Calculated properties

r2SCAN run on Si substituted for Al at the (211) twin boundary of θ-phase CuAl₂, one impurity atom per 0.74 nm² (remark: not checked against measurements) finished: solute binding energy at the most stable site relative to a substitutional site in bulk CuAl₂, negative if bound = -0.09 eV